DFT results

r2SCAN meta-GGA run on Li4CaMg2Si2N6 (P-1), (1-10) surface finished: ionisation energy = 3.4 eV
r2SCAN+rVV10 run on rhombohedral As₂Se₂Sr₃Zn₂(101̄7) surface (R3̄m, no. 166) finished: ionisation energy = 3.9 eV
r2SCAN meta-GGA run on orthorhombic BeCdS₂(010) surface (Pna2₁, no. 33) finished: ionisation energy = 6.5 eV
r2SCAN+rVV10 run on hexagonal K₅PS(101̄0) surface (P6₃/mmc, no. 194) finished: ionisation energy = 1.9 eV